Simulation summary

r2SCAN gives Ca2YAu6 in C2/m an interband ε2 (0.5 eV) of 61, an interband ε2 (0.75 eV) of 45, an interband ε2 (1 eV) of 32, an interband ε2 (1.25 eV) of 28, an interband ε2 (1.5 eV) of 20 and an interband ε2 (2 eV) of 14.
r2SCAN predicts that TbNi2Si2 in I4/mmm has an interband ε2 (0.5 eV) of 54, an interband ε2 (0.75 eV) of 41, an interband ε2 (1 eV) of 23, an interband ε2 (1.25 eV) of 15, an interband ε2 (1.5 eV) of 13 and an interband ε2 (2 eV) of 9.5.
r2SCAN predicts that MgRuIn2 in Cmcm has an interband ε2 (3 eV) of 19 and an interband ε2 (5 eV) of 9.4.
r2SCAN predicts that Er2NiAs2 in P63/mmc has an interband ε2 (0.5 eV) of 1.5, an interband ε2 (0.75 eV) of 7.3, an interband ε2 (1 eV) of 15, an interband ε2 (1.25 eV) of 22, an interband ε2 (1.5 eV) of 18 and an interband ε2 (2 eV) of 8.7.
r2SCAN predicts that Y2Ag3Zn in Fmmm has an interband ε2 (0.5 eV) of 79, an interband ε2 (0.75 eV) of 53, an interband ε2 (1 eV) of 35, an interband ε2 (1.25 eV) of 23, an interband ε2 (1.5 eV) of 18 and an interband ε2 (2 eV) of 9.0.
r2SCAN gives W3Ir2N in P4132 an interband ε2 (0.5 eV) of 100, an interband ε2 (0.75 eV) of 55, an interband ε2 (1 eV) of 51, an interband ε2 (1.25 eV) of 50, an interband ε2 (1.5 eV) of 38 and an interband ε2 (2 eV) of 37.
r2SCAN predicts that AgCo5S8 in F-43m has an interband ε2 (0.5 eV) of 23, an interband ε2 (0.75 eV) of 7.5, an interband ε2 (1 eV) of 28, an interband ε2 (1.25 eV) of 15, an interband ε2 (1.5 eV) of 9.3 and an interband ε2 (2 eV) of 13.
r2SCAN predicts that TaZn2Ga in P4/mmm has an interband ε2 (3 eV) of 17 and an interband ε2 (5 eV) of 13.
r2SCAN gives La2MgCu2 in P4/mbm an interband ε2 (3 eV) of 9.1 and an interband ε2 (5 eV) of 5.6.
r2SCAN gives MgWB4 in Immm an interband ε2 (3 eV) of 7.8 and an interband ε2 (5 eV) of 9.2.
r2SCAN predicts that CaCuZn2 in R3m has an interband ε2 (3 eV) of 3.2 and an interband ε2 (5 eV) of 5.4.
r2SCAN predicts that YPd2Sn2 in P4/nmm has an interband ε2 (0.5 eV) of 30, an interband ε2 (0.75 eV) of 27, an interband ε2 (1 eV) of 26, an interband ε2 (1.25 eV) of 19, an interband ε2 (1.5 eV) of 18 and an interband ε2 (2 eV) of 10.
r2SCAN gives Ti4CuN2 in Cmcm an interband ε2 (3 eV) of 13 and an interband ε2 (5 eV) of 8.2.
r2SCAN predicts that CeNiSi in I41md has an interband ε2 (3 eV) of 9.0 and an interband ε2 (5 eV) of 7.6.
r2SCAN predicts that Co3Ni in P63/mmc has an interband ε2 (3 eV) of 15 and an interband ε2 (5 eV) of 4.2.
r2SCAN predicts that Hf3In in I4/mmm has an interband ε2 (3 eV) of 12 and an interband ε2 (5 eV) of 9.2.
r2SCAN gives Au7Al3 in P63mc an interband ε2 (0.5 eV) of 102, an interband ε2 (0.75 eV) of 61, an interband ε2 (1 eV) of 48, an interband ε2 (1.25 eV) of 39, an interband ε2 (1.5 eV) of 32 and an interband ε2 (2 eV) of 20.
r2SCAN gives LaAu2Al2 in I4/mmm an interband ε2 (3 eV) of 11 and an interband ε2 (5 eV) of 7.3.
r2SCAN gives WGa4 in Im-3m an interband ε2 (3 eV) of 12 and an interband ε2 (5 eV) of 12.
r2SCAN gives Y2Mn2B2C in C2/m an interband ε2 (0.5 eV) of 31, an interband ε2 (0.75 eV) of 23, an interband ε2 (1 eV) of 20, an interband ε2 (1.25 eV) of 20, an interband ε2 (1.5 eV) of 18 and an interband ε2 (2 eV) of 15.
r2SCAN predicts that BaRhIn in C2/m has an interband ε2 (0.5 eV) of 45, an interband ε2 (0.75 eV) of 35, an interband ε2 (1 eV) of 22, an interband ε2 (1.25 eV) of 20, an interband ε2 (1.5 eV) of 18 and an interband ε2 (2 eV) of 14.
r2SCAN predicts that Ru2Ir in C2/m has an interband ε2 (3 eV) of 31 and an interband ε2 (5 eV) of 8.6.
r2SCAN+rVV10 predicts that SrCa2N in R-3m has an interband ε2 (3 eV) of 3.1 and an interband ε2 (5 eV) of 3.0.
r2SCAN gives YSc2Al2 in Cmcm an interband ε2 (0.5 eV) of 37, an interband ε2 (0.75 eV) of 26, an interband ε2 (1 eV) of 27, an interband ε2 (1.25 eV) of 29, an interband ε2 (1.5 eV) of 33 and an interband ε2 (2 eV) of 26.
r2SCAN gives CaRu2Sb3 in Cmcm an interband ε2 (3 eV) of 13 and an interband ε2 (5 eV) of 11.
r2SCAN predicts that Sc5NiPt4 in P4/mmm has an interband ε2 (0.5 eV) of 13, an interband ε2 (0.75 eV) of 7.3, an interband ε2 (1 eV) of 11, an interband ε2 (1.25 eV) of 7.7, an interband ε2 (1.5 eV) of 7.1 and an interband ε2 (2 eV) of 6.5.
r2SCAN predicts that Ru4RhGa5 in P4/mmm has an interband ε2 (0.5 eV) of 41, an interband ε2 (0.75 eV) of 16, an interband ε2 (1 eV) of 9.0, an interband ε2 (1.25 eV) of 7.7, an interband ε2 (1.5 eV) of 6.3 and an interband ε2 (2 eV) of 6.9.
r2SCAN+rVV10 gives La2FeCo in R3m an interband ε2 (0.5 eV) of 41, an interband ε2 (0.75 eV) of 34, an interband ε2 (1 eV) of 34, an interband ε2 (1.25 eV) of 27, an interband ε2 (1.5 eV) of 20 and an interband ε2 (2 eV) of 24.
r2SCAN predicts that Lu5Ge3O in P63/mcm has an interband ε2 (3 eV) of 14 and an interband ε2 (5 eV) of 9.5.
r2SCAN predicts that La2Ru2Ge2C in C2/m has an interband ε2 (3 eV) of 14 and an interband ε2 (5 eV) of 8.3.
r2SCAN predicts that V3Ru4Cu in R-3m has an interband ε2 (3 eV) of 34 and an interband ε2 (5 eV) of 11.
r2SCAN predicts that Hf3AlO in Cmcm has an interband ε2 (0.5 eV) of 45, an interband ε2 (0.75 eV) of 39, an interband ε2 (1 eV) of 29, an interband ε2 (1.25 eV) of 22, an interband ε2 (1.5 eV) of 18 and an interband ε2 (2 eV) of 16.